Simulation summary

[HISS] As_2O≡Ga• near Al2O3 on cation-terminated In0.5Ga0.5As(001), 0.5 Å into the In0.5Ga0.5As from interface 1, the upper cation-terminated (001) face of In0.5Ga0.5As against Al2O3, total charge 0, reaction: among the atoms of Ga-H + HCl, a step that breaks Cl-H and forms In-Cl, Al-O and H-H (remark: one path at one site in one model; the H2 is bound to the site; an end point may not be fully relaxed; not checked against measurements): relative energy of the initial configuration (zero: neutral passivated defect alone + gaseous HCl) = 0.26 eV